Simulation summary

## C$_{7}$H$_{5}$P (Pc, monoclinic), +0.5% axial strain in the [010] direction
HSE06+BSE results
lowest bright exciton energy: 2.822 eV